{"formula": "C10H8Br2CdI2N2", "sg": "P21/c", "xc": "r2SCAN+rVV10 shifted to the HSE06 gap", "refractive index at 589 nm (at 27° from a)": 1.76, "refractive index at 589 nm (along b)": 1.99, "refractive index at 589 nm (at 25° from c)": 2.08}
{"formula": "OsFr4O6", "sg": "R-3c", "xc": "r2SCAN", "formation energy [eV/atom]": -1.47}
{"formula": "NbVNi6", "sg": "Pmm2", "xc": "r2SCAN", "electrons per atom (filled shells, Nb 4d)": 4.5, "band centre from the Fermi level (filled shells, Nb 4d) [eV]": -3.37, "electrons per atom (filled shells, V 3d)": 3.9, "band centre from the Fermi level (filled shells, V 3d) [eV]": -2.43, "electrons per atom (filled shells, Ni 3d)": 8.8, "band centre from the Fermi level (filled shells, Ni 3d) [eV]": -2.27}
{"formula": "Sc2RhIrIn4", "sg": "Amm2", "xc": "r2SCAN", "reflectance (450 nm) [%]": 55, "reflectance (550 nm) [%]": 53, "reflectance (633 nm) [%]": 54, "reflectance (650 nm) [%]": 54}
{"formula": "InAg2Sc3", "sg": "P4/mmm", "xc": "r2SCAN", "absorption of a small sphere in water (400 to 700 nm) [μm²/μm³]": 22, "absorption of a small sphere in water (700 to 1350 nm) [μm²/μm³]": 7.7}
{"formula": "Cu2Ni3Ge", "sg": "Cmmm", "xc": "r2SCAN", "states at the Fermi level [per eV per atom]": 0.36}
{"formula": "Pd2Cu5Au2", "sg": "C2/m", "xc": "r2SCAN", "resistivity times mean free path along worst axis [×10⁻¹⁶ Ω m²]": 11.6}
{"formula": "MnMo2Ti8", "sg": "C2/m", "xc": "r2SCAN", "volume [Å³/atom]": 16.5}
{"formula": "MgBr2", "sg": "P-3m1", "xc": "r2SCAN+rVV10", "hole mass (in the ab plane) [m_e]": 4.2, "hole mass (along c) [m_e]": 0.52}
{"formula": "Rh2HfSi2", "sg": "I4/mmm", "xc": "r2SCAN", "resistivity times mean free path along worst axis [×10⁻¹⁶ Ω m²]": 17.2}
{"formula": "C10H12CoN2O8S2", "sg": "C2/c", "xc": "r2SCAN+rVV10", "energy above hull [meV/atom]": 225, "cohesive energy [eV/atom]": 4.77, "density [g/cm³]": 1.93}
{"formula": "GaOF", "sg": "Pmmn", "xc": "r2SCAN+rVV10", "electron mass within layers [m_e]": 0.36, "electron density of states mass [m_e]": 0.38, "effective density of conduction states at 300 K [per cm³]": 5.9e+18, "distance to the next conduction band [eV]": 2.86, "hole mass [m_e]": 1.6, "hole mass within layers [m_e]": 1.1}
{"formula": "Fr2NbAt6", "sg": "I4/mmm", "xc": "r2SCAN+rVV10", "electron density of states mass [m_e]": 3.3, "effective density of conduction states at 300 K [per cm³]": 1.5e+20, "distance to the next conduction band of its spin [eV]": 0.00, "hole mass [m_e]": 2.0, "hole density of states mass [m_e]": 2.7, "effective density of valence states at 300 K [per cm³]": 1.1e+20}
{"formula": "Rb2ZnNp3O12", "sg": "C2/m", "xc": "r2SCAN shifted to the HSE06 gap", "refractive index at 589 nm (at 12° from a)": 2.03, "refractive index at 589 nm (along b)": 2.08, "refractive index at 589 nm (at 43° from c)": 2.10}
{"formula": "VBaLiCl6", "sg": "P312", "xc": "r2SCAN+U+rVV10", "electron mass (in the ab plane) [m_e]": 11, "electron mass (along c) [m_e]": 5.0}
{"formula": "La2Ge", "sg": "Pnma", "xc": "r2SCAN", "nearest neighbours (La–Ge) [Å]": 3.09}
{"formula": "BiCuO5As", "sg": "P-1", "xc": "r2SCAN", "elastic constant (C11) [GPa]": 115, "elastic constant (C12) [GPa]": 31.5, "elastic constant (C13) [GPa]": 20.2, "elastic constant (C22) [GPa]": 118, "elastic constant (C23) [GPa]": 32.8, "elastic constant (C33) [GPa]": 76.4}
{"formula": "MnEuLi3N3", "sg": "R-3", "xc": "r2SCAN", "field gradient Vzz (Li) [×10²¹ V/m²]": 0.106, "field gradient's asymmetry (Li)": 0.84, "quadrupole coupling size (Li) [MHz]": 0.103, "highest NQR line (Li) [MHz]": 0.057, "field gradient Vzz (Eu) [×10²¹ V/m²]": -9.15, "field gradient's asymmetry (Eu)": 0.00}
{"formula": "KNiRuCl6", "sg": "P312", "xc": "r2SCAN+U+rVV10", "electrons per atom (filled shells, K 3p)": 6.0, "band centre from the valence band top (filled shells, K 3p) [eV]": -12.92, "electrons per atom (filled shells, Ni 3d)": 8.3, "band centre from the valence band top (filled shells, Ni 3d) [eV]": -4.21, "electrons per atom (filled shells, Ru 4d)": 6.6, "band centre from the valence band top (filled shells, Ru 4d) [eV]": -2.25}
{"formula": "ReSm2O5", "sg": "P4/n", "xc": "r2SCAN", "distance to the next valence band [eV]": 0.00}
{"formula": "CrTi2S4", "sg": "C2/m", "xc": "r2SCAN", "resistivity times mean free path along worst axis [×10⁻¹⁶ Ω m²]": 78.9}
{"formula": "Cu2Au", "sg": "I4/mmm", "xc": "r2SCAN", "states at the Fermi level per eV per atom of its element (Cu 3d)": 0.10, "states at the Fermi level per eV per atom of its element (Au 5d)": 0.076}
{"formula": "PdTh6Sb2", "sg": "P-62m", "xc": "r2SCAN+rVV10", "reflectance (450 nm) [%]": 57, "reflectance (550 nm) [%]": 67, "reflectance (633 nm) [%]": 70, "reflectance (650 nm) [%]": 70}
{"formula": "Rh3CaSi7", "sg": "R-3c", "xc": "r2SCAN", "mean Bader basin volume (Ca) [Å³]": 11.8, "mean Bader basin volume (Rh) [Å³]": 19.0, "mean Bader basin volume (Si) [Å³]": 13.8}
{"formula": "Mn2Ti3NbP6O24", "sg": "R3", "xc": "r2SCAN+U", "mean Bader basin volume (Mn) [Å³]": 11.7, "mean Bader basin volume (Ti) [Å³]": 8.1, "mean Bader basin volume (Nb) [Å³]": 9.0, "mean Bader basin volume (P) [Å³]": 2.8, "mean Bader basin volume (O) [Å³]": 15.8}
{"formula": "K6Na14ZnTl18", "sg": "Pm-3", "xc": "r2SCAN", "mean Bader basin volume (K) [Å³]": 25.1, "mean Bader basin volume (Na) [Å³]": 12.4, "mean Bader basin volume (Zn) [Å³]": 17.2, "mean Bader basin volume (Tl) [Å³]": 46.7}
{"formula": "C14H32Cl8Fe2N4O6", "sg": "P-1", "xc": "r2SCAN+rVV10", "electrons per atom (filled shells, C 2p)": 2.8, "band centre from the valence band top (filled shells, C 2p) [eV]": -5.52, "electrons per atom (filled shells, O 2p)": 4.8, "band centre from the valence band top (filled shells, O 2p) [eV]": -4.25, "electrons per atom (filled shells, Cl 3p)": 5.6, "band centre from the valence band top (filled shells, Cl 3p) [eV]": -1.45}
{"formula": "PdAgSbSe3", "sg": "P212121", "xc": "HSE06", "calculated band gap [eV]": 1.03}
{"formula": "Gd5Ge3O", "sg": "P63/mcm", "xc": "r2SCAN", "shear modulus [GPa]": 54.1, "Young's modulus [GPa]": 134, "Poisson ratio": 0.24, "density [g/cm³]": 8.45, "hydrostatic bulk modulus [GPa]": 84.4, "universal anisotropy index": 0.09}
{"formula": "K3PoF", "sg": "Pm-3m", "xc": "r2SCAN+rVV10", "electron density of states mass [m_e]": 0.25, "effective density of conduction states at 300 K [per cm³]": 3e+18, "distance to the next conduction band [eV]": 1.07, "hole mass [m_e]": 1.1, "hole density of states mass [m_e]": 3.2, "effective density of valence states at 300 K [per cm³]": 1.4e+20}
{"formula": "Al3Au2RhZr2Hf", "sg": "Amm2", "xc": "r2SCAN", "absorption of a small sphere in water (400 to 700 nm) [μm²/μm³]": 15, "absorption of a small sphere in water (700 to 1350 nm) [μm²/μm³]": 5.1}
{"formula": "RaSi4O9", "sg": "P-6c2", "xc": "r2SCAN", "energy above hull [meV/atom]": 10, "cohesive energy [eV/atom]": 6.35, "density [g/cm³]": 4.57, "formation energy with spin-orbit coupling [eV/atom]": -3.082}